Relaxed structures from a DFT study of the reaction Si2Cl6* → SiCl2SiCl3* + Cl* on Si-terminated NbSi2(10-12) precovered with 3.9 CH3O per nm²

They can include metastable forms and reference structures, such as a clean host or a free molecule. Learned potentials proposed many of the starting structures, and made any amorphous part.

A slab (C6H18Nb27O6Si60), relaxed in rev-vdW-DF2 with the first 45 atoms held:
117
Lattice="14.3393 0 0 -4.658 10.7008 0 0 0 25" pbc="T T F"
Si 10.837 1.617 6
Si 6.56 2.243 6.037
Si -0.275 5.184 6
Si 9.787 5.81 6.037
Si 2.952 8.751 6
Si -1.325 9.377 6.037
Si 13.782 0.504 6.487
Si 2.67 4.071 6.487
Si 5.897 7.638 6.487
Nb 8.364 0.541 6.881
Si 4.105 1.081 6.863
Nb 11.592 4.108 6.881
Si 7.332 4.648 6.863
Nb 0.479 7.674 6.881
Si 10.559 8.215 6.863
Nb 0.284 2.986 7.313
Nb 3.511 6.553 7.313
Nb 6.738 10.12 7.313
Nb 1.702 0.082 7.744
Nb 4.929 3.648 7.744
Nb 8.156 7.215 7.744
Si 9.119 3.031 7.763
Si -1.993 6.598 7.763
Si 1.234 10.165 7.763
Si 12.238 1.901 8.138
Si 1.126 5.468 8.138
Si 4.353 9.035 8.138
Si 6.803 2.023 8.588
Si 2.526 2.649 8.626
Si 10.03 5.59 8.588
Si 5.753 6.216 8.626
Si -1.082 9.157 8.588
Si 8.981 9.783 8.626
Si 9.748 0.911 9.076
Si -1.364 4.478 9.076
Si 1.863 8.045 9.076
Nb 4.331 0.947 9.47
Si 0.071 1.487 9.451
Nb 7.558 4.514 9.47
Si 3.298 5.054 9.451
Nb 10.785 8.081 9.47
Si 6.525 8.621 9.451
Nb 10.589 3.393 9.901
Nb -0.523 6.96 9.901
Nb 2.704 10.526 9.901
Nb 12.009 0.505 10.304
Si 5.099 3.437 10.337
Nb 0.9 4.065 10.294
Si 8.324 7.004 10.328
Nb 4.129 7.636 10.297
Si -2.805 10.564 10.337
Si 8.219 2.303 10.699
Si 11.445 5.866 10.701
Si 0.337 9.425 10.698
Si 2.709 2.418 11.243
Si 12.837 3.074 11.173
Si 1.725 6.639 11.165
Si 4.952 10.205 11.166
Si 5.929 5.98 11.264
Si 9.164 9.566 11.264
Si 5.699 1.325 11.75
Si -2.182 8.478 11.722
Si 8.916 4.873 11.763
Nb 0.288 1.38 12.027
Nb 3.492 4.952 12.017
Nb 6.731 8.515 12.024
Si 10.436 1.867 12.129
Si -0.681 5.459 12.214
Si 2.583 9.01 12.16
Nb 9.826 7.332 12.413
Nb 3.336 0.207 12.469
Nb 6.607 3.756 12.456
Nb 8.005 0.866 12.848
Nb 11.218 4.447 12.828
Nb 0.097 7.975 12.818
Si 12.289 0.407 12.923
Si 1.148 3.947 12.896
Si 4.384 7.484 12.913
Si 4.219 2.783 13.165
Si 7.464 6.329 13.161
Si -3.731 9.771 13.229
Si 1.02 10.248 13.518
Si 9.077 3.168 13.636
Si -2.168 6.847 13.617
Si -1.097 3.054 13.787
Si 2.094 6.528 13.772
Si 5.4 10.201 13.8
O 3.59 1.614 14.281
O 6.876 5.133 14.273
O 6.646 0.397 14.668
H 1.764 2.055 15.218
H 5.116 5.658 15.286
O -0.679 2.645 15.368
O 2.477 6.102 15.358
O 5.642 9.884 15.43
C 2.809 1.827 15.475
C 6.125 5.266 15.493
H 7.721 9.724 15.636
H 6.821 8.185 15.713
H 2.858 9.561 15.81
H 6.049 4.264 15.938
C 2.384 10.546 15.943
H 3.246 2.66 16.047
C 6.786 9.251 15.991
H 2.85 0.899 16.062
H 1.058 4.791 16.16
H 6.663 5.936 16.179
H 0.599 6.521 16.206
H 12.167 1.482 16.256
H 11.884 3.249 16.314
C 1.444 5.816 16.306
H 7.769 0.537 16.386
C 12.658 2.464 16.372
H 1.494 10.455 16.583
H 6.725 9.341 17.086
H 1.874 5.903 17.314
H 13.151 2.507 17.354
